First-principles data

vdW-DF-C09 predicts that CuAlGeSe4 (I-4) (-1% biaxial strain in the (100) plane) (remark: doubtful) has an average electron effective mass of 0.52 m_0.
PBEsol gives InGaAlN₃ (Cm) an average electron effective mass of 0.16 m_0.
PBE+rVV10L gives WMoSe₂Te₂ (P6̄m2) an average electron effective mass of 0.68 m_0.
r2SCAN predicts that HfNiSn (hafnium nickel stannide) (F4̄3m) (same cell size and shape as HfPdSn) has an average electron effective mass of 0.58 m_0.
PBEsol+D3 gives In₂AlN₃ (P3m1) (-2% equibiaxial strain in (0001)) (remark: doubtful: the gap is so narrow that the bands may be inverted) an average electron effective mass of 0.07 m_0.
PBE gives GaAl3O6 (R3) (+3.6% shear strain between [11-20] and [0001]) an average electron effective mass of 0.38 m_0.
PBE+D3(BJ) gives In₂Ga₂S₃Se (P3m1) an average electron effective mass of 0.14 m_0.
rev-vdW-DF2 gives B₄N₃As (P6̄m2) (same cell size and shape as B₄N₃P) (remark: doubtful: the gap is so narrow that the bands may be inverted) an average electron effective mass of 0.09 m_0.
PBE gives In₂Al₂As₂SbP (P1) (P1 ordering, 67% unlike pairs) an average electron effective mass of 0.05 m_0.
LDA predicts that SnSi6C7 (R3m) has an average electron effective mass of 0.43 m_0.
PBEsol+D3 predicts that Na₂Bi₂S₃Te (Cm) (uniaxially strained by +0.8% along [100]) has an average electron effective mass of 0.21 m_0.
PBE+D3 gives Cs2LiBiBr6 (Fm-3m) (+1% uniaxial strain along [111]) (remark: doubtful) an average electron effective mass of 0.49 m_0.
PBE+D3(BJ) predicts that Ge₂SiN₄ (Pm) (under biaxial strain of +3% in the (001) plane, other dimensions fixed) has an average electron effective mass of 0.31 m_0.
PBEsol predicts that cubic SrSnO3 (Pm-3m) has an average electron effective mass of 0.17 m_0.
PBE predicts that ScGaO₃ (C2/m) (uniaxially strained by -1% along [100]) has an average electron effective mass of 0.45 m_0.
PBE gives CsRbO (F4̄3m) an average electron effective mass of 0.34 m_0.